PBE0-D3(BJ)/SMD//B3LYP-D4 with 12 explicit outer waters predicts that the aqueous equilibrium [SnCl2(H2O)] + Cl⁻ ⇌ [SnCl3]⁻ + H2O (remark: the same calculation in ωB97M-V/SMD missed its lab check; the method's mean absolute error on like measurements is 3.3 log units) has a log K for binding at 25 °C of -1.4.